Simulation summary

nickel [Fm-3m, #225], diffusion of interstitial nitrogen, ferromagnetic, highest transition state on the 3D diffusion path, N with 4 Ni neighbors / RPBE / shortest N-Ni distance: 1.74 Å / distance of N from the nearest ideal Ni site: 1.46 Å / length of N's hop: 1.53 Å
interstitial O in amorphous In-Ga-Zn-O with an In:Ga:Zn atomic ratio of 4:1:1, charge -2, as an oxide ion, with O bonded to In at 2.03 Å, In at 2.03 Å, In at 2.26 Å / DFT-r2SCAN (remark: a learned potential made the glass) / highest harmonic wavenumber of the defect's atoms, with the host held: 681 cm-1 / Bader charge of that O: -1.26 e
α-cristobalite SiO2(101) surface with a single-silanol density of 4.9 nm⁻², reaction O-H* + SiMe3(NHSiMe3) → O-SiMe3* + SiMe3(NH2) (first ligand exchange), lateral cell area of 1.63 nm² / rev-vdW-DF2//r2SCAN+rVV10 (remark: not checked against measurements) / adsorption energy before reaction (negative if bound): -0.84 eV / reaction energy (from the separated reactants to the separated products): -0.68 eV / reaction energy (from the separated reactants to the separated products, at the best site found): -0.78 eV / reaction energy (from the separated reactants to the adsorbed products, before desorption): -1.14 eV / desorption energy of the gaseous product: 0.46 eV
ZnTe [F-43m], interstitial Al / DFT-HSE06 (remark: a lower state may be missing; the guest may have taken a host atom's site; this method missed its lab check on levels) / zero phonon line (electron capture at charge +2): 1.66 eV / relaxation energy (electron capture at charge +2): 0.32 eV / mean phonon energy (electron capture at charge +2): 21 meV / lower bound on the Huang Rhys factor (electron capture at charge +2): 15.6 / classical barrier to nonradiative capture (electron capture at charge +2): 1.39 eV / emission peak if radiative (electron capture at charge +2): 1.34 eV
Hf0.5Zr0.5O2 with the monoclinic P21/c structure, Dy acceptors on 18.8% of the cation sublattice, O-site vacancies (4.69%) providing charge compensation, stress-free, Hf13Zr13Dy6O61 SQS supercell, one configuration / r2SCAN+rVV10 (remark: not checked against measurements; the polar phase is strongly distorted; a more distorted form of the stress-free polar phase is lower) / energy relative to the polar Pca21 phase: -5.5 meV per formula unit
amorphous indium gallium zinc oxide with an atomic ratio of In:Ga:Zn = 1:3:6, In atom (neighbours O at 2.03, 2.05, 2.13, 2.42, 2.47 and 2.49 Å; nearest metal Zn at 3.19 Å), no defects, quench #4 / HSE06 ΔSCF on r2SCAN geometries (remark: not checked against measurements; a learned potential made the glass) / core-level In 3d binding-energy shift (relative to its element's mean in the defect-free film): 0.24 eV
Al2O3(0001) (α phase, clean surface), surface Al atom (bonded to 3 O, and to O of the adsorbate; 0.1 Å above the adsorbate-free surface's top heavy atom; one of 3 alike) beside intact adsorbed W(CO)6, at a coverage of 0.73/nm² / r2SCAN+rVV10 / shortest bond length Al-O: 1.69 Å / longest bond length Al-O: 1.70 Å / bond length Al-O (to the adsorbate): 2.11 Å
(100) silicon with a 2×1 dimer reconstruction and every dimer atom singly Cl-terminated, etch step (*Si)2(*SiCl)CCl + HCl(g) → (*Si)(*SiCl)CHCl + *SiCl (HCl breaking the C-Si back bond; C in place of the reacting Si atom), 1.18 nm² slab model / HSE06-D3(BJ)//r2SCAN+rVV10 with a ωB97M-V cluster correction (remark: r2SCAN+rVV10 missed its lab check on barriers; a higher saddle may lie on the way) / activation barrier (from the adsorbed state): 2.18 eV / transition-state energy (relative to the separated reactants): 2.02 eV / reverse barrier: 2.30 eV / overall barrier (largest rise from any state to a later one): 2.18 eV
bridged organosilica glass (SiCOH) with 25% CH2 and 75% O bridges (simulated as Si32C16O48H32), reaction Si-O + H2O → Si-OH + H-O of one molecule with one Si-O bond, one bond selected for low ETS, r = 1.63 Å, CN(attacked Si) = 4 O, CN(leaving O) = 2 Si, θ(Si–O–Si) = 134° / PBE0-D3(BJ) on r2SCAN+rVV10 geometries (remark: the glass is a bond-switching model) / calculated gap of the cell at Γ (before the molecule comes): 7.13 eV / calculated gap of the cell at Γ (with the molecule beside it, before it reacts): 7.15 eV / calculated gap of the cell at Γ (at the transition state): 7.03 eV / calculated gap of the cell at Γ (in the product): 7.00 eV
the reaction N2H4* → 2 NH2* on Rh(111) precovered with 4.0 NH per nm², 1.01 nm² cell / RPBE//rev-vdW-DF2 / activation barrier from the adsorbed reactant: 0.65 eV / reverse activation barrier from the separately adsorbed products: 1.52 eV / energy of the transition state less that on the clean surface, both relative to the gas: 0.50 eV
zinc-blende cadmium(II) sulfide, Ru_i defect, each chemical potential set to the energy per atom of the pure element / r2SCAN with HSE06 band edges (remark: a lower state may be missing; not checked against measurements) / formation energy with Fermi level in mid gap: 2.96 eV / most stable charge with Fermi level in mid gap: 1 e
Y/Nb co-substituted ZrO2 (monoclinic, P21/c) with cation fractions of 12.5% and 12.5%, respectively, stress-free, Zr24Y4Nb4O64 SQS supercell, one configuration / DFT-HSE06 (remark: not checked against measurements) / calculated band gap (counting any defect levels): 4.50 eV
wurtzite Al0.67Sc0.33N with B on 16.7% of the cation sites, (0001) film at +1% biaxial strain, one quasi-random Al24Sc16B8N48 cell / DFT-r2SCAN (remark: the same calculation in r2SCAN+rVV10 missed its lab check) / electromechanical coupling kt²: 18.4 %
rock-salt hafnium(III) nitride [Fm-3m, #225] / PBEsol + Boltzmann transport with electron-phonon scattering (remark: the same calculation in r2SCAN missed its lab check on Hall coefficients for a constant mean free path) / ordinary weak-field Hall coefficient at 295 K (negative if electron-like): -1.31 ×10⁻¹⁰ m³/C / phonon-limited Hall mobility at 295 K: 12 cm²/(V s)
gaseous RuF(OH)⁺, quartet, cation of: fluoro(hydroxo)ruthenium / ωB97X-D3(BJ) (remark: a ground state's spin is unsure) / Hirshfeld charge on the Ru atom: 1.09 e / Hirshfeld charge on the F atom: -0.15 e / Hirshfeld charge on the hydroxo ligand: 0.06 e / Hirshfeld spin population on the Ru atom: 2.56 / Hirshfeld spin population on the F atom: 0.20 / Hirshfeld spin population on the hydroxo ligand: 0.24
gaseous Cu(iPrCp)2 / PBE0-D3(BJ) / shortest Cu-C distance (centre to ligand): 2.035 Å / longest Cu-C distance (centre to ligand): 3.056 Å / intrinsic atomic orbital charge on the central Cu: 1.05 e / Bader charge on the central Cu: 0.67 e